amorphous InGaZnO4 of low density (4.75 g/cm³), Zn atom (bonded to 4 O at 1.90 to 2.06 Å), defect-free, quenched sample 4 by LAK on r2SCAN geometries (remark: such values missed their lab check; a learned potential made the glass) -> quadrupole coupling C_Q of ⁶⁷Zn 35.9 MHz